Simulation summary

Ni₃Pd (I4/mmm)
functional: HSE06
remark: doubtful: the run may have ended in a false, metastable or unconverged electronic or spin state
N(E) within ~0.2 eV of EF: 0.392 states/eV per atom
spin polarisation in the vicinity of the Fermi level: -44.46 %
maximum local spin moment: 1.062 μ_B